DFT results

Within HSE06, monoclinic Mg$_{4}$Hg$_{6}$Te$_{3}$S$_{5}$Se$_{2}$ (C2, #5) is found to have a mean distance from S to its 4 nearest neighbours of 2.567 Å and a mean distance from Te to its 4 nearest neighbours of 2.784 Å.
Within PBEsol, Cd2Zn3TeSSe3 (Pm) is found to have a mean distance from S to its 4 nearest neighbours of 2.450 Å and a mean distance from Te to its 4 nearest neighbours of 2.678 Å.
Within r2SCAN, triclinic ordered PdSe$_{0.875}$S$_{0.125}$ (P1, #1) is found to have a mean distance from S to its 4 nearest neighbours of 2.372 Å.
Within HSE06, triclinic Mg$_{2}$Zn$_{3}$S$_{3}$O$_{2}$ (P1, #1) is found to have a mean distance from S to its 4 nearest neighbours of 2.372 Å.